First-principles data

According to r²SCAN, tetragonal Ta4MnFe3 in P4/mmm, tetragonal has an imaginary part of the dielectric constant due to interband transitions at 0.5 eV of 53, an imaginary part of the dielectric constant due to interband transitions at 0.75 eV of 28, an imaginary part of the dielectric constant due to interband transitions at 1 eV of 22, an imaginary part of the dielectric constant due to interband transitions at 1.25 eV of 28, an imaginary part of the dielectric constant due to interband transitions at 1.5 eV of 27 and an imaginary part of the dielectric constant due to interband transitions at 2 eV of 29.